Calculations on AgInSe2 in P3m1 with DFT (PBEsol) yield a bulk modulus B of 51 GPa. In experiments on AgInSe2 (chalcopyrite, I-42d), the bulk modulus is 42 GPa.

With PET-OMat-S (machine-learned potential), we obtain for ScAlSn in I4/mmm a bulk modulus B of 68 GPa.

Calculations on Na2AcLuSe4 in P2/m with SevenNet-0 (machine-learned potential) yield a bulk modulus B of 36 GPa.

With PET-MAD-S 1.6+D3(BJ) (machine-learned potential), we obtain for MgZn2CdTe2Se2 in Pm a bulk modulus B of 49 GPa.